Simulation summary

Cd2SnS2Se [P3m1] by PET-OMat-S (machine-learned potential) -> lowest Γ-point phonon frequency excluding acoustic modes (imaginary reported as negative) 23.24 cm-1
SrPbF6 (strontium hexafluoroplumbate(IV)) [R-3, #148], +2.25% [1-100]/[11-20] shear strain by r2SCAN -> lowest Γ-point phonon frequency excluding acoustic modes (imaginary reported as negative) 38.17 cm-1, average ε_∞ 1.958, orientationally averaged refractive index in the long-wavelength limit 1.399
Al2O3 (aluminum(III) oxide) [R3m, #160] by PBEsol -> lowest Γ-point phonon frequency excluding acoustic modes (imaginary reported as negative) 224.3 cm-1, average lattice thermal conductivity at room temperature 17.76 W/(m K), lattice thermal conductivity κ_⊥ (normal to c) at room temperature 17.64 W/(m K), κ_L,c(300 K) 18.01 W/(m K), mean κ_lat of the monoisotopic crystal at room temperature 17.77 W/(m K) [expt.: Al2O3 (corundum, R-3c): thermal conductivity 0.3 W/(cm K) (in the basal plane, 298 K); Al2O3 (sapphire (α), R-3c): thermal conductivity 30 W/(m K) (300 K); Al2O3 (sapphire, R-3c): thermal conductivity 40 W/(m K) (single crystal, along c, 298 K)]
Ga2In2PAs3 [P3m1, #156] by r2SCAN -> lowest Γ-point phonon frequency excluding acoustic modes (imaginary reported as negative) 40.31 cm-1, average lattice thermal conductivity at room temperature 17.60 W/(m K), lattice thermal conductivity κ_⊥ (normal to c) at room temperature 18.79 W/(m K), κ_L,c(300 K) 15.23 W/(m K), mean κ_lat of the monoisotopic crystal at room temperature 17.73 W/(m K)